tetragonal MgMnP (P4/nmm)
functional: r2SCAN meta-GGA
log moment slope with log volume: 1.25
hydrostatic bulk modulus: 67.2 GPa

orthorhombic Ti₈MnAl₂ (Immm)
functional: r2SCAN meta-GGA
log moment slope with log volume: 4.06
hydrostatic bulk modulus: 110 GPa